HSE06 ΔSCF on r²SCAN+rVV10 geometries predicts that a surface Zn atom (bonded to 4 O; 1.4 Å below the adsorbate-free surface's top heavy atom) beside reacted SiH2I2 (split into H2ISi (on O) and I (on Zn)) on bare amorphous InGaZnO₄ substrate (coverage 0.86 per nm²) (remark: its lab check passed, but had no case like this; one small patch, and a learned potential made the glass; its calibration, in a metal, may not carry over; other products may be lower) has a Zn 2p3/2 BE (vs. E_vac of the adsorbate-free surface, one-point calibration to experiment) of 1027.46 eV.